Computed values

LaI₂ in I4/mmm, tetragonal
functional: r2SCAN+rVV10
ρλ product along the least favorable axis: 495 ×10⁻¹⁶ Ω m²

SnY₆P₂S₃ in C2/m, monoclinic
functional: r²SCAN
ρλ product along the least favorable axis: 26.6 ×10⁻¹⁶ Ω m²

LaPdZnAl2 in Imm2
functional: r²SCAN
ρλ product along the least favorable axis: 17.7 ×10⁻¹⁶ Ω m²

Ta2V3Fe in R-3m
functional: r²SCAN
ρλ product along the least favorable axis: 24.1 ×10⁻¹⁶ Ω m²